First-principles data

| Compound | Symmetry | System | Theory | Result |
|---|---|---|---|---|
| BiGaF6 | R-3 | (11-20)-plane biaxial strain: +1%, cell clamped out of plane | HSE06 | calculated smallest direct gap 6.690 eV; energy relative to the unstrained cell 0.444 meV/atom; mean in-plane stress, positive in tension 0.500 GPa |
| BaSrCu2Ga2 | P-3m1 | - | r2SCAN | volume 25 Å³/atom |